First-principles data

Mo2AsP2 (Cm, No. 8); LDA; electronic density of states near the Fermi level (within about 0.4 eV) 0.253 states/eV per atom